Computed values

Formula; Symmetry; Theory; Remark; Theoretical E_gap [eV]
Cu1 In1 P2 Se6; P31c; HSE06 hybrid DFT; -; 1.70
Mn2 Na1 O4; C2/c; r2SCAN meta-GGA; -; 0.59
CsBF4; Pnma; r2SCAN0; -; 11.33
As2 K2 Na1 Tl1; Ibam; DFT (PBE); -; 0.25
LiLu2NbO6; P21/c; HSE06 hybrid DFT; -; 5.16
Mg2ScRuO6; P1; r2SCAN meta-GGA; -; 1.45
Cu3 I3 N2; Pmma; HSE06 hybrid DFT; -; 2.55
KMoO2(AsO4); C2/c; HSE06 hybrid DFT; -; 4.49
Li1 S2 Tm1; R-3m; HSE06 hybrid DFT; 4f levels left out; 2.94
Cd1 Mg2 Sb2; P3m1; HSE06 hybrid DFT; -; 0.18
B1 Bi1 O3; R3m; HSE06 hybrid DFT; -; 4.40
N3 Na1 Si2; Cmc21; HSE06 hybrid DFT; -; 5.77
H1 In1 Rb1; R-3m; HSE06 hybrid DFT; -; 0.00
VO(OH); Cmc21; HSE06 hybrid DFT; -; 3.07
LiSrAs; Pnma; DD-r2SCANH with spin-orbit coupling; -; 1.98
Al5 Co1 Mg1; P4/mmm; r2SCAN meta-GGA; -; 0.00